r²SCAN gives RbInMo2O8 [P-3m1] a calculated density of 3.83 g/cm^3, a formation energy ΔE_cp relative to the most competing phases of 7 meV/atom and a cohesive energy per atom of 5.23 eV/atom.
r2SCAN+rVV10 predicts that Al3AsSe3 [Cm] has a calculated density of 3.86 g/cm^3, a formation energy ΔE_cp relative to the most competing phases of 13 meV/atom and a cohesive energy per atom of 4.07 eV/atom.
r²SCAN gives Sc3Ba4O10 [I4/mmm] a calculated density of 5.35 g/cm^3, a formation energy ΔE_cp relative to the most competing phases of 91 meV/atom, a cohesive energy per atom of 5.89 eV/atom and a DOS at the Fermi level of 0.64 per eV per atom.
GGA-PBEsol predicts that Ga3Pd2Pr [P6/mmm] has a calculated density of 8.82 g/cm^3, a formation energy ΔE_cp relative to the most competing phases of 17 meV/atom and a DOS at the Fermi level of 0.38 per eV per atom.
r²SCAN gives CoZn3 [P63/mmc] a calculated density of 8.27 g/cm^3, a formation energy ΔE_cp relative to the most competing phases of 58 meV/atom, a cohesive energy per atom of 2.29 eV/atom and a DOS at the Fermi level of 0.40 per eV per atom.
r²SCAN predicts that CoFe4 [I4/mmm] has a calculated density of 8.12 g/cm^3, a formation energy ΔE_cp relative to the most competing phases of -6 meV/atom, a cohesive energy per atom of 4.79 eV/atom and a DOS at the Fermi level of 0.41 per eV per atom.
r²SCAN predicts that Fe7Ge [P4/mmm] has a calculated density of 7.99 g/cm^3, a formation energy ΔE_cp relative to the most competing phases of 70 meV/atom, a cohesive energy per atom of 4.55 eV/atom and a DOS at the Fermi level of 0.56 per eV per atom.
vdW-DF3-opt2 predicts that RuBaB [P4/nmm] has a calculated density of 5.42 g/cm^3, a formation energy ΔE_cp relative to the most competing phases of 7 meV/atom and a DOS at the Fermi level of 0.78 per eV per atom.
r²SCAN gives TcSr2O4 [I4/mmm] a calculated density of 5.73 g/cm^3, a formation energy ΔE_cp relative to the most competing phases of -19 meV/atom and a cohesive energy per atom of 5.65 eV/atom.
r²SCAN gives NiHg4 [Im-3m] a calculated density of 12.75 g/cm^3, a cohesive energy per atom of 1.31 eV/atom and a DOS at the Fermi level of 0.25 per eV per atom.
r²SCAN predicts that BaBAsO5 [P3_121] has a calculated density of 4.57 g/cm^3, a formation energy ΔE_cp relative to the most competing phases of -22 meV/atom and a cohesive energy per atom of 5.56 eV/atom.
r2SCAN+rVV10 predicts that InBiTe2 [R-3m] has a calculated density of 7.33 g/cm^3, a formation energy ΔE_cp relative to the most competing phases of 44 meV/atom, a cohesive energy per atom of 2.84 eV/atom and a DOS at the Fermi level of 0.03 per eV per atom.
r²SCAN gives RuAsTe [P2_1/c] a calculated density of 8.45 g/cm^3, a formation energy ΔE_cp relative to the most competing phases of 135 meV/atom and a cohesive energy per atom of 4.15 eV/atom. Experiment gives RuAsTe (P21/c) a density of 8.58 g/cm³ (arsenopyrite type, 298 K, X-ray density).
r²SCAN gives Nb2ScO6 [P4_2/mnm] a calculated density of 5.07 g/cm^3, a formation energy ΔE_cp relative to the most competing phases of 49 meV/atom, a cohesive energy per atom of 6.87 eV/atom and a DOS at the Fermi level of 0.20 per eV per atom.
r²SCAN gives AlFeTh [C2/m] a calculated density of 8.79 g/cm^3, a formation energy ΔE_cp relative to the most competing phases of 54 meV/atom, a cohesive energy per atom of 4.94 eV/atom and a DOS at the Fermi level of 0.63 per eV per atom.
r2SCAN+rVV10 predicts that β-bismuth monoiodide [C2/m] has a calculated density of 6.89 g/cm^3, a formation energy ΔE_cp relative to the most competing phases of 12 meV/atom and a cohesive energy per atom of 2.33 eV/atom.